Crystal  Symmetry  System  Functional  Remark  Result  measured
A15 V3Ir  -  [001]–[110] shear strain: +0.75%  PBEsol  -  lowest optical phonon at the zone centre (negative if imaginary) 135.9 cm⁻¹  -
rocksalt HfC  Fm-3m, no. 225  +0.5% [110] uniaxial strain  r2SCAN  -  lowest optical phonon at the zone centre (negative if imaginary) 413.7 cm⁻¹; electron-phonon coupling constant λ 0.196; electrons' mean free path at 300 K 23.24 nm  -
orthorhombic TiWCoCu  Pmmm, no. 47  [001] axis strained by +2%, remaining dimensions unchanged  PBEsol  -  lowest optical phonon at the zone centre (negative if imaginary) 132.1 cm⁻¹  -
tetragonal Ag2CdGeS4  I-42m, no. 121  -1% [100] uniaxial strain  PBEsol  -  lowest optical phonon at the zone centre (negative if imaginary) 35.58 cm⁻¹  -
tetragonal SrZrCo2  P4/mmm, no. 123  -  HSE06  doubtful  lowest optical phonon at the zone centre (negative if imaginary) 81.64 cm⁻¹  -
rhombohedral BaTiO3  R-3, no. 148  -  SOGGA  -  lowest optical phonon at the zone centre (negative if imaginary) 111.1 cm⁻¹; mean electronic relative permittivity 5.012; long-wavelength refractive index (mean over directions) 2.239; birefringence (extraordinary less ordinary index) -0.143  BaTiO3 (P4mm): electronic permittivity 5.4, refractive index 2.365 (at 546 nm), size of the birefringence 0.064 (single crystal, at 600 nm)
triclinic CsSiS3  P-1, no. 2  -  HSE06  doubtful: the cell's symmetry or starting geometry may have kept it from a lower structure  lowest optical phonon at the zone centre (negative if imaginary) 50.22 cm⁻¹  -
Fe4Pt5  I4/mmm  -  EAM (force field)  -  lowest optical phonon at the zone centre (negative if imaginary) 61.65 cm⁻¹  -
rhombohedral MgBi2Te4  R-3m, no. 166  [0001]–[1-100] shear strain: +2.4%  r2SCAN+D3(BJ)  -  lowest optical phonon at the zone centre (negative if imaginary) 26.95 cm⁻¹  -
orthorhombic NbV2Si6  C222, no. 21  -  PBEsol  -  lowest optical phonon at the zone centre (negative if imaginary) 150.1 cm⁻¹; electron-phonon coupling constant λ 0.345; electrons' mean free path at 300 K 5.159 nm  -
cubic MgSc3O  Pm-3m, no. 221  [110]–[001] shear strain: +4.5%  r2SCAN  -  lowest optical phonon at the zone centre (negative if imaginary) 202.2 cm⁻¹  -
AgLi4NBr2  R-3m  -  PBEsol  -  lowest optical phonon at the zone centre (negative if imaginary) 52.69 cm⁻¹  -
trigonal ZrNbCGa  P-3m1, no. 164  -  PET-MAD-S 1.6 (machine-learned potential)  -  lowest optical phonon at the zone centre (negative if imaginary) 80.21 cm⁻¹  -
tetragonal K2AlH5  P4/mmm, no. 123  -  r2SCAN  -  lowest optical phonon at the zone centre (negative if imaginary) 104.0 cm⁻¹; mean electronic relative permittivity 2.766; long-wavelength refractive index (mean over directions) 1.663; birefringence (extraordinary less ordinary index) 0.095  -
orthorhombic CrAlSe3  Cmc21, no. 36  -  rVV10  -  lowest optical phonon at the zone centre (negative if imaginary) 54.33 cm⁻¹  -
rhombohedral PtTe  R3m, no. 160  -  PBEsol  -  lowest optical phonon at the zone centre (negative if imaginary) 77.29 cm⁻¹  -